{"formula": "As2Ga2NSb", "sg": "Imm2, #44", "xc": "PBEsol+D3(BJ)", "remark": "doubtful: it includes the strain energy of another functional's geometry", "ΔEf [eV/atom]": 0.12}
{"formula": "ordered In0.2Ga0.8P0.2Sb0.8", "sg": "I-4, #82", "xc": "PBEsol", "ΔEf [eV/atom]": -0.14}
{"formula": "Al2As3NSb2", "sg": "P-4m2, #115", "xc": "SevenNet-l3i5 (machine-learned potential)", "ΔEf [eV/atom]": 0.03}
{"formula": "Al2AsGa4N5", "sg": "Cm, #8", "xc": "BLYP", "remark": "doubtful: it includes the strain energy of another functional's geometry", "ΔEf [eV/atom]": -0.60}
{"formula": "intermetallic Pt5Au", "sg": "Cmmm, #65", "xc": "TM", "ΔEf [eV/atom]": 0.04}
{"formula": "ZnTiN2 (zinc titanium nitride)", "sg": "Pna21, #33", "xc": "PBEsol", "ΔEf [eV/atom]": -0.97}
{"formula": "V5C6 (vanadium carbide)", "sg": "Cmmm, #65", "xc": "PBEsol", "ΔEf [eV/atom]": 0.13}
{"formula": "Pt5Cu2Al7", "sg": "Cmmm", "xc": "r2SCAN", "remark": "doubtful: it includes the strain energy of another functional's geometry", "ΔEf [eV/atom]": -0.82}
{"formula": "BaSrAu2S2F2", "sg": "P4mm", "xc": "r2SCAN", "ΔEf [eV/atom]": -2.10}
{"formula": "Nb3Mo3PbGe (niobium molybdenum lead germanide)", "sg": "R3, #146", "xc": "WC", "ΔEf [eV/atom]": -0.02}
{"formula": "HfV3Pb2C2", "sg": "P3m1", "xc": "BLYP", "remark": "doubtful: it includes the strain energy of another functional's geometry", "ΔEf [eV/atom]": -0.25}
{"formula": "Ta3Ni4Cu", "sg": "Pmmm", "xc": "PBEsol", "ΔEf [eV/atom]": -0.09}